Computed values

r2SCAN gives Sc2CoIr3Si4 (space group P-4m2, no. 115) a V/N of 15.3 Å³ per atom.
r2SCAN predicts that Zn3InGaO6 (space group Cm, no. 8) has a V/N of 11.8 Å³ per atom.
r2SCAN+rVV10 gives C18H32Cl2CoN12O4 (space group P-1) a V/N of 9.6 Å³ per atom.
r2SCAN gives CaPu2F7 (space group R-3m, no. 166) a V/N of 16.1 Å³ per atom.
r2SCAN predicts that Li2Ca3PuO6 (space group C2/m, no. 12) has a V/N of 12.8 Å³ per atom.
r2SCAN predicts that Ti2TaAu (space group P4/mmm, no. 123) has a V/N of 17.0 Å³ per atom.
r2SCAN predicts that Zr5Ga2Sb (space group I4/mcm, no. 140) has a V/N of 20.9 Å³ per atom.
r2SCAN gives SrNi2Si2 (space group Fddd) a V/N of 17.3 Å³ per atom.
r2SCAN+rVV10 gives KGdThTe6 (space group Amm2, no. 38) a V/N of 35.8 Å³ per atom.
r2SCAN predicts that Ba2PdAu6Si (space group R-3m, no. 166) has a V/N of 24.1 Å³ per atom.
r2SCAN gives KEr(SeO4)2 (space group P-3, no. 147) a V/N of 16.6 Å³ per atom.
r2SCAN gives MgMn3Ru3P4 (space group P-6m2, no. 187) a V/N of 13.5 Å³ per atom.
r2SCAN predicts that CsPb(BF4)3 (space group Cm) has a V/N of 16.2 Å³ per atom.
r2SCAN gives La16Mg3Ni4Al (space group R3m, no. 160) a V/N of 29.9 Å³ per atom.
r2SCAN+rVV10 predicts that SrPuO2(TeO3)2 (space group C2/m, no. 12) has a V/N of 15.9 Å³ per atom.
r2SCAN+U gives NaTlNpBr6 (space group P-31c, no. 163) a V/N of 37.4 Å³ per atom.
r2SCAN predicts that Ti5In (space group Cmmm, no. 65) has a V/N of 18.0 Å³ per atom.
r2SCAN gives Ca2Pt4AuGe3 (space group P-4m2, no. 115) a V/N of 19.1 Å³ per atom.
r2SCAN gives La2Ga2Ge (space group C2/m, no. 12) a V/N of 25.4 Å³ per atom.
r2SCAN predicts that Mn5Rh (space group Amm2, no. 38) has a V/N of 14.3 Å³ per atom.
r2SCAN predicts that PtBiAs (space group P2_13, no. 198) has a V/N of 21.8 Å³ per atom.
r2SCAN+rVV10 gives CsMg4P3 (space group P4/mmm, no. 123) a V/N of 24.8 Å³ per atom.
r2SCAN+U gives Bi2NiOsO8 (space group P-1, no. 2) a V/N of 14.3 Å³ per atom.
r2SCAN predicts that HfZn2Al (space group P4/mmm, no. 123) has a V/N of 16.1 Å³ per atom.
r2SCAN+rVV10 predicts that Na2NbBr6 (space group R-3, no. 148) has a V/N of 29.2 Å³ per atom.
r2SCAN+U predicts that Sr3Fe2TiO9 (space group P4/mmm, no. 123) has a V/N of 11.6 Å³ per atom.
r2SCAN predicts that Mn4Fe2GeSi (space group P-4m2, no. 115) has a V/N of 12.4 Å³ per atom.
r2SCAN+rVV10 predicts that C11H17NO (space group C2, no. 5) has a V/N of 8.2 Å³ per atom.
r2SCAN predicts that RaAc2PdO5 (space group P4/mbm, no. 127) has a V/N of 17.1 Å³ per atom.
r2SCAN gives Rb4RuH6 (space group R-3c, no. 167) a V/N of 19.9 Å³ per atom.
r2SCAN gives TaV2Si6 (space group C222, no. 21) a V/N of 13.2 Å³ per atom.
r2SCAN+rVV10 predicts that ThReI (space group R-3m) has a V/N of 31.0 Å³ per atom.